First-principles data

tetragonal ZrP2S6 (#84); r²SCAN; rate of change of the top mode's frequency with pressure: 6.0 cm-1/GPa; mode Grüneisen parameter of the highest-frequency phonon: 0.22; lowest mode Grüneisen parameter γi, excluding modes below 50 cm-1: 0.01; bulk modulus (K): 23 GPa
rhombohedral ordered Hg0.5Cd0.5Te (#160); r2SCAN+rVV10; one-dimensional rms displacement of Hg atoms at 298 K: 0.213 Å; one-dimensional rms displacement of Cd atoms at 298 K: 0.173 Å; one-dimensional rms displacement of Te atoms at 298 K: 0.157 Å
HfGa2-type TiAl2; r²SCAN (remark: without LO-TO splitting); maximum zone-center phonon frequency (no LO-TO splitting): 371 cm⁻¹
monoclinic InV(PO4)2 (#12); r2SCAN+U; one-dimensional rms displacement of In atoms at 298 K: 0.074 Å; one-dimensional rms displacement of V atoms at 298 K: 0.065 Å; one-dimensional rms displacement of P atoms at 298 K: 0.063 Å; one-dimensional rms displacement of O atoms at 298 K: 0.082 Å
tetragonal PrAu2Si2 (#139); r²SCAN; mean on-site force constant Φii of Pr: 98 N/m; mean on-site force constant Φii of Au: 78 N/m; mean on-site force constant Φii of Si: 134 N/m
triclinic ZnC6H2O4N2·2H2O (#2); r2SCAN and r2SCAN+rVV10; highest polar LO phonon frequency: 3451 cm⁻¹
LaPd2Ge2 (I4/mmm); r²SCAN; ωp (E ∥ a): 4.5 eV; ħω_p,c: 6.3 eV
wurtzite-derived cadmium germanium nitride, for T = 600 K; r²SCAN; 100 × F_cubic/F_harmonic at classical thermal displacements: 21; percentage share of four-phonon interactions in the scattering of heat-conducting phonons: 9; percentage of κ_lat carried by phonon coherences: 2
D022 VNi3, V 2p core electrons, reference: vanadium, in space group 229; r²SCAN; electron binding energy with the Fermi level taken as zero: 513.26 eV; core-level shift: 1.16 eV; core-level binding energy shift due to initial-state effects: 1.24 eV; final-state contribution to the CLS: -0.09 eV
Hg2CdZnS4 (I-42m); r²SCAN; powder SHG coefficient: 41.1 pm/V; d_max for E(2ω) ∥ E(ω): 56.1 pm/V; Miller δ: 0.169 pm/V
powellite (calcium molybdenum oxide), for T = 600 K; r²SCAN; 100 × F_cubic/F_harmonic at classical thermal displacements: 20; percentage share of four-phonon interactions in the scattering of heat-conducting phonons: 13; percentage of κ_lat carried by phonon coherences: 26
monoclinic MnSb2S4 (#12); r2SCAN+rVV10 and HSE06; static dielectric constant ε0: 22.8
α-trizinc diphosphate (#15), hole transport; r2SCAN with spin–orbit coupling; largest ratio of power factor to scattering time at 300 K: 6.8 ×10¹⁰ W/(m K² s); largest ratio of power factor to scattering time at 600 K: 12 ×10¹⁰ W/(m K² s); largest ratio of power factor to scattering time at 900 K: 15 ×10¹⁰ W/(m K² s)
monoclinic HfZrTiNi2Pd2As4 (#6); r2SCAN with spin–orbit coupling (remark: The undoped crystal's own electrons and holes change the coefficient by 10 μV/K or more up to 10²⁰ per cm³ at 300 K, up to 10²¹ at 600 K and up to 10²¹ at 900 K, and the second set's often at heavier doping and lower temperature too. Those values, of which some even have their sign reversed, hang on the overlap, and on giving electrons and holes the same relaxation time. r2SCAN can close a real gap. HSE06 gives these bands no gap); S_undoped(300 K) with DOS scattering: 5 uV/K; S_undoped(600 K) with DOS scattering: 17 uV/K; S_undoped(900 K) with DOS scattering: 28 uV/K
rhombohedral Rb2Hf3OF12 (#166), for T = 300 K; r²SCAN; median velocity of phonons carrying heat along the worst-conducting direction: 1.0 km/s; median relaxation time τ of the heat carriers in the most thermally resistive direction: 10 ps
rhombohedral CoTi4(PO4)6 (#148); r2SCAN+U; one-dimensional rms displacement of Co atoms at 0 K: 0.046 Å; one-dimensional rms displacement of Ti atoms at 0 K: 0.039 Å; one-dimensional rms displacement of P atoms at 0 K: 0.039 Å; one-dimensional rms displacement of O atoms at 0 K: 0.060 Å